Computed values

Task: estimate the MACE-MPA-0 (machine-learned potential) result for rhombohedral Zn3Ga5 (space group R-3m).
Answer: atomic volume 17.7 Å³/atom

Task: estimate the MN12-L result for orthorhombic Al3P2As (space group C222).
Answer: CBM effective mass 0.32 mₑ

Task: estimate the optB88-vdW result for tetragonal Ag5Cu (space group P4/mmm).
Answer: average DOS within approximately ±0.2 eV of the Fermi level 0.286 states/eV per atom

Q: What does DFT (PBEsol) give for cubic Na3SH (space group Pm-3m)?
A: The atomic volume is 16.8 Å³/atom.

Task: estimate the DFT (PBEsol) result for TaWNb2C4 (space group Pmm2) (on the lattice of TaWMo2C4).
Answer: intrinsic resistivity at 300 K 36.7 micro-ohm cm

Task: estimate the DFT (PBEsol) result for monoclinic BaSr5Ni2O8 (space group C2).
Answer: atomic volume 15.6 Å³/atom

Task: estimate the AM05 result for TaNbPt3 (space group Cmcm) (remark: doubtful).
Answer: average DOS within approximately ±0.2 eV of the Fermi level 0.618 states/eV per atom

Q: What does vdW-DF2 give for tetragonal SrSn2 (space group I41/amd)?
A: The formation energy is -0.40 eV/atom.

Task: estimate the r2SCAN meta-GGA result for monoclinic LaHgHfAs3 (space group P21/m).
Answer: lattice parameter along the a axis 7.848 Å, lattice parameter b 3.972 Å, c-axis length 9.329 Å, crystal density 8.735 g cm⁻³, mean NN distance 2.734 Å and cell angle beta (conventional cell) 103.8 degrees

Task: estimate the AM05 result for rhombohedral BaAu2Ga (space group R-3m).
Answer: formation energy -0.54 eV/atom

Task: estimate the r²SCAN+rVV10 result for tetragonal NbTiGe (space group I4/mmm) (remark: doubtful: it includes the strain energy of another functional's geometry).
Answer: formation energy -0.57 eV/atom

Q: What does HSE06+D3 give for monoclinic ordered SiSe0.5S1.5 (space group P21)?
A: The crystal density is 2.557 g cm⁻³, the mean NN distance is 2.149 Å, the lattice parameter along the a axis is 6.028 Å, the lattice parameter b is 7.881 Å, the c-axis length is 6.540 Å and the cell angle beta (conventional cell) is 104.7 degrees.

Task: estimate the AM05 result for CaMg2Ag2 (space group I4/mmm).
Answer: atomic volume 23.0 Å³/atom

Q: What does MACE-MPA-0 (machine-learned potential) give for cubic OsSi2 (space group Fm-3m) (remark: without LO-TO splitting)?
A: The ω_max(Γ) is 287 cm-1.

Q: What does SevenNet-l3i5 (machine-learned potential) give for cubic Sc2Hf2O7 (space group Fd-3m)?
A: The speed of sound (longitudinal, polycrystalline) is 6.333 km/s, the transverse elastic wave velocity in the polycrystal is 3.451 km/s and the θD from the mean sound velocity is 498.2 K.

Task: estimate the B1WC result for AlAsO4 (space group F-43m) (remark: without LO-TO splitting).
Answer: ω_max(Γ) 1124 cm-1